| crystal | symmetry | functional | remark | result | expt. |
|---|---|---|---|---|---|
| KCaScF<sub>6</sub> | P-6 | PBEsol | - | average volume per atom 12.1 A^3/atom | - |
| AlB<sub>4</sub>N<sub>4</sub>P | R3m | LDA | doubtful: it includes the strain energy of another functional's geometry | enthalpy of formation -0.98 eV/atom | - |
| Mo<sub>2</sub>CGe | R3m | r2SCAN | - | DOS near E<sub>F</sub> (about ±0.2 eV) 0.557 states/eV per atom; mean magnitude of the group velocity on the Fermi surface 4.680 10⁵ m/s; ħω_p (directional average) 5.332 eV; in-plane Drude plasma frequency 5.641 eV; c-axis Drude plasma frequency 4.654 eV; (ρλ)_avg over directions 9.487 10⁻¹⁶ Ω m² | - |
| Sr2CuZn | R3m | r2SCAN+SOC | - | enthalpy of formation -0.15 eV/atom | - |
| Na2PbGeTe2Se2 | Fmm2 | r2SCAN | - | theoretical density 5.378 g/cm³; average nearest-neighbor distance 2.663 angstrom; unit cell dimension a 10.41 angstrom; b-axis lattice constant 11.23 angstrom; c lattice constant 7.813 angstrom; average Se nearest-neighbor distance 2.372 angstrom | - |
| dicobalt silicide (Co<sub>2</sub>Si) | P-62m | PBEsol | - | enthalpy of formation -0.40 eV/atom | Co2Si (Pnma): formation enthalpy -27.6 kcal/mol, or -0.399 eV/atom (298 K, listed as formation energy) |
| rhenium nitride tetrachloride (ReNCl<sub>4</sub>) | I4 | rVV10 | - | lowest zone-center optical phonon frequency (negative if imaginary) 94.48 cm⁻¹ | - |
| PdNb<sub>2</sub>Te<sub>6</sub> | C2/m | rVV10 | - | average volume per atom 28.2 A^3/atom | - |